First-principles data

| Compound | Case | Method | Remark | Isotropic hyperfine parameter a(⁶⁹Ga) [MHz] | Anisotropic part (A∥ − a_iso)/2 of the ⁶⁹Ga hyperfine interaction [MHz] |
|---|---|---|---|---|---|
| GaN (gallium nitride) | V_Ga-Zn_Ga associate, charge -1, spin 3/2, about C1 symmetry, nucleus: Ga with 4 N at 1.90 to 1.96 Å, 1.9 Å from the atom with the most spin | r2SCAN on HSE06 geometries | the isotropic part lacks core polarization; in a test radical the isotropic part was over 25% off the all-electron value | -37.7 | 0.69 |